Calculated properties

corundum (aluminum(III) oxide), (La_Al–Zr_Al) defect complex, charge -1, spin 1, about C1 symmetry, nucleus: Al with 6 O at 1.83 to 2.03 Å, 3.53 Å from the atom with the most spin; DD-PBE0 on HSE06 geometries (remark: the isotropic part lacks core polarization); ²⁷Al isotropic hyperfine coupling constant 10.2 MHz; axial part b of the aluminum-27 hyperfine interaction (A∥ = A_iso + 2b) 0.63 MHz